Simulation summary

CoMnNi$_4$ (Pmm2), under 10 GPa pressure
functional: GGA-PBEsol
remark: without LO-TO splitting
highest zone-center phonon: 318 cm⁻¹

Al$_2$As$_2$InN (Imm2), -2.25% biaxial (100) strain at constant perpendicular cell length
functional: r²SCAN
remark: without LO-TO splitting
highest zone-center phonon: 762 cm⁻¹

RuTa$_2$Ti$_2$ (I4/mmm), in the unit cell of Ti$_2$Mo$_2$Ru
functional: PET-OMat-S (machine-learned potential)
remark: without LO-TO splitting
highest zone-center phonon: 342 cm⁻¹

AlC$_2$Ti (P4/mmm)
functional: HISS+SOC
remark: without LO-TO splitting
highest zone-center phonon: 631 cm⁻¹

Si2N2O (Cmc21), -4.5% biaxial strain in the (010) plane
functional: GGA-PBEsol
remark: without LO-TO splitting
highest zone-center phonon: 1093 cm⁻¹

TiPtNiZn (I-4m2), -2.25% uniaxial strain along [100], other dimensions held
functional: r²SCAN
remark: without LO-TO splitting
highest zone-center phonon: 292 cm⁻¹

Ca$_2$MgSTe$_2$ (Immm)
functional: SevenNet-0 (machine-learned potential)
remark: without LO-TO splitting
highest zone-center phonon: 240 cm⁻¹

BaMoAsO6 (P312)
functional: GGA-PBEsol
remark: doubtful; without LO-TO splitting
highest zone-center phonon: 725 cm⁻¹